Q: What does B3PW91 give for manganese replacing mercury (Mn_Hg) in stannite-type Cu2HgSnTe4 (1 in 4)?
A: The net spin magnetisation per cell is 3 μB and the largest local spin magnetic moment μ_spin is 4.320 μB.

Q: What does r2SCAN give for mercury replacing aluminum (Hg_Al) in tetragonal SrGaAlS4 (#125) (1 in 4)?
A: The net spin magnetisation per cell is 1 μB and the largest local spin magnetic moment μ_spin is 0.137 μB.

Task: estimate the LDA result for magnesium replacing silicon (Mg_Si) in orthorhombic SiS2 (1 in 12) (remark: doubtful).
Answer: net spin magnetisation per cell 0.252 μB and largest local spin magnetic moment μ_spin 0.027 μB

Q: What does PBEsol give for a neutral Zr vacancy (site 2 of 2) in MgZrTiO5 (Cm) (48-atom cell)?
A: The net spin magnetisation per cell is 4 μB and the largest local spin magnetic moment μ_spin is 0.522 μB.

Task: estimate the LDA result for phosphorus replacing selenium (P_Se) (site 2 of 2) in orthorhombic Hg4SSe3 (#31) (1 in 12) (remark: doubtful).
Answer: net spin magnetisation per cell 0.138 μB and largest local spin magnetic moment μ_spin 0.026 μB

Task: estimate the rMS-RPBEl result for hafnium replacing lutetium (Hf_Lu) in trigonal KLi2LuSb2 (#164) (1 in 4).
Answer: net spin magnetisation per cell 1 μB and largest local spin magnetic moment μ_spin 0.416 μB

Task: estimate the r2SCAN+rVV10 result for C substituting for N in ThNAt (P4/nmm) (1 in 8).
Answer: net spin magnetisation per cell 1 μB and largest local spin magnetic moment μ_spin 0.524 μB

Task: estimate the PBEsol+SOC result for a neutral copper interstitial (Cu_i) in tetragonal Sr5Cu2O8 (#139) (45-atom cell) (remark: doubtful).
Answer: net spin magnetisation per cell 0.207 μB, largest local spin magnetic moment μ_spin 0.062 μB and maximum magnitude of the site-projected orbital moment 0.015 μB

Task: estimate the TM result for Pd substituting for Cd in zinc-blende CdTe (F-43m) (1 in 16) (remark: doubtful).
Answer: net spin magnetisation per cell 0.245 μB and largest local spin magnetic moment μ_spin 0.080 μB

Q: What does r2SCAN+D3(BJ) give for a neutral arsenic vacancy defect (Vac_As) (site 1 of 4) in trigonal Ga3PAs2 (#156) (36-atom cell) (remark: doubtful)?
A: The net spin magnetisation per cell is 0.960 μB and the largest local spin magnetic moment μ_spin is 0.099 μB.

Task: estimate the r2SCAN result for germanium replacing gallium (Ge_Ga) (site 1 of 2) in trigonal GaAlB2N4 (#156) (25% Ge).
Answer: net spin magnetisation per cell 1 μB and largest local spin magnetic moment μ_spin 0.216 μB

Task: estimate the LDA result for carbon replacing nitrogen (C_N) (site 2 of 5) in rhombohedral AlN (#160) (1 in 35).
Answer: net spin magnetisation per cell 1 μB and largest local spin magnetic moment μ_spin 0.512 μB

Task: estimate the r2SCAN+rVV10 result for lead replacing phosphorus (Pb_P) (site 1 of 2) in hexagonal CaP (#189) (1 in 18) (remark: doubtful).
Answer: net spin magnetisation per cell 0.500 μB and largest local spin magnetic moment μ_spin 0.074 μB

Q: What does vdW-DF2 give for niobium replacing molybdenum (Nb_Mo) in trigonal CsVMo2O8 (#147) (1 in 6)?
A: The net spin magnetisation per cell is 5 μB and the largest local spin magnetic moment μ_spin is 1.377 μB.

Task: estimate the PBEsol result for Au substituting for Be in BeH2O2 (P212121) (1 in 8).
Answer: net spin magnetisation per cell 1 μB and largest local spin magnetic moment μ_spin 0.350 μB

Q: What does PBEsol+U give for cobalt replacing vanadium (Co_V) in rhombohedral VIn2AlO6 (#146) (1 in 4)?
A: The net spin magnetisation per cell is 7.935 μB and the largest local spin magnetic moment μ_spin is 2.706 μB.